DFT results

* BaAl2P2 (space group P2_1/c), negative charge carriers (e⁻): r2SCAN + SOC (remark: The undoped crystal's own electrons and holes change the coefficient by 10 μV/K or more up to 10¹⁸ per cm³ at 900 K, and the second set's often at heavier doping and lower temperature too. Those values hang on the gap, and on giving electrons and holes the same relaxation time. r2SCAN usually makes a gap too narrow. HSE06 gives these bands a gap of 1.56 eV) S (900 K, doping 1e+18 cm⁻³) -704 uV/K, S (900 K, doping 1e+19 cm⁻³) -525 uV/K, S (900 K, doping 1e+20 cm⁻³) -329 uV/K, S (900 K, doping 1e+21 cm⁻³) -148 uV/K
* Ca4MgAl2Si3O14 (space group P1), negative charge carriers (e⁻): r2SCAN + SOC S (900 K, doping 1e+18 cm⁻³) -544 uV/K, S (900 K, doping 1e+19 cm⁻³) -347 uV/K, S (900 K, doping 1e+20 cm⁻³) -164 uV/K
* LaMg3Sb3 (space group R-3), positive charge carriers (holes): HSE06 + SOC S (900 K, doping 1e+18 cm⁻³) 479 uV/K, S (900 K, doping 1e+19 cm⁻³) 350 uV/K, S (900 K, doping 1e+20 cm⁻³) 182 uV/K, S (900 K, doping 1e+21 cm⁻³) 64 uV/K
* Zn2TiO4 (space group Imma), holes: HSE06 + SOC S (900 K, doping 1e+18 cm⁻³) 734 uV/K, S (900 K, doping 1e+19 cm⁻³) 536 uV/K, S (900 K, doping 1e+20 cm⁻³) 341 uV/K, S (900 K, doping 1e+21 cm⁻³) 173 uV/K
* Ag2ZnSiSe4 (space group I-4), positive charge carriers (holes): HSE06 + SOC S (900 K, doping 1e+18 cm⁻³) 773 uV/K, S (900 K, doping 1e+19 cm⁻³) 574 uV/K, S (900 K, doping 1e+20 cm⁻³) 377 uV/K, S (900 K, doping 1e+21 cm⁻³) 185 uV/K
* CuInSe2 (space group P-4m2), electrons: r2SCAN + SOC (remark: The undoped crystal's own electrons and holes change the coefficient by 10 μV/K or more up to 10¹⁸ per cm³ at 300 K, up to 10¹⁹ at 600 K and up to 10¹⁹ at 900 K, and the second set's often at heavier doping and lower temperature too. Those values hang on the gap, and on giving electrons and holes the same relaxation time. r2SCAN usually makes a gap too narrow) S (900 K, doping 1e+18 cm⁻³) -59 uV/K, S (900 K, doping 1e+19 cm⁻³) -83 uV/K
* LuWO4Cl (space group P-1), positive charge carriers (holes): HSE06 + SOC S (900 K, doping 1e+18 cm⁻³) 766 uV/K, S (900 K, doping 1e+19 cm⁻³) 568 uV/K, S (900 K, doping 1e+20 cm⁻³) 369 uV/K, S (900 K, doping 1e+21 cm⁻³) 164 uV/K
* chalcopyrite-type CuPN2, positive charge carriers (holes): HSE06 + SOC S (900 K, doping 1e+18 cm⁻³) 892 uV/K, S (900 K, doping 1e+19 cm⁻³) 694 uV/K, S (900 K, doping 1e+20 cm⁻³) 496 uV/K, S (900 K, doping 1e+21 cm⁻³) 298 uV/K
* Ag2GeTe2S (space group Cmc2_1), negative charge carriers (e⁻): HSE06 + SOC S (900 K, doping 1e+18 cm⁻³) -283 uV/K, S (900 K, doping 1e+19 cm⁻³) -312 uV/K, S (900 K, doping 1e+20 cm⁻³) -191 uV/K, S (900 K, doping 1e+21 cm⁻³) -92 uV/K
* Mg4P6N12Se (space group I-43m), electrons: r2SCAN + SOC S (900 K, doping 1e+18 cm⁻³) -542 uV/K, S (900 K, doping 1e+19 cm⁻³) -345 uV/K, S (900 K, doping 1e+20 cm⁻³) -164 uV/K
* TiTa(PO4)3 (space group R3c), negative charge carriers (e⁻): r2SCAN + SOC (remark: The electrons are so heavy that they may hop rather than move in bands, which the calculation assumes) S (900 K, doping 1e+18 cm⁻³) -830 uV/K, S (900 K, doping 1e+19 cm⁻³) -631 uV/K, S (900 K, doping 1e+20 cm⁻³) -433 uV/K, S (900 K, doping 1e+21 cm⁻³) -233 uV/K
* NaC3H2O3N3·H2O (space group P-1), negative charge carriers (e⁻): HSE06 + SOC (remark: The electrons are so heavy that they may hop rather than move in bands, which the calculation assumes) S (900 K, doping 1e+18 cm⁻³) -770 uV/K, S (900 K, doping 1e+19 cm⁻³) -572 uV/K, S (900 K, doping 1e+20 cm⁻³) -374 uV/K, S (900 K, doping 1e+21 cm⁻³) -177 uV/K